First-principles data

Within GGA-PBEsol, Pb_Bi (site 1 of 2) in rhombohedral Bi2 Ga1 O6 Sc1 (R3) (substituted fraction x = 1/8) is found to have a substitution energy E_sub of 1.26 eV.